Simulation summary

According to r²SCAN, the 119Sn nuclear gamma resonance (NGR) spectrum of Zr4Sn (space group Imma) has a Sn Mössbauer shift δ (w.r.t. CaSnO3 or SnO2) of 1.47 mm/s, a ΔEQ(Sn) of 0.29 mm/s, a tin electric field gradient (Vzz) of -3.16 ×10²¹ V/m² and a η of the EFG at Sn of 0.83.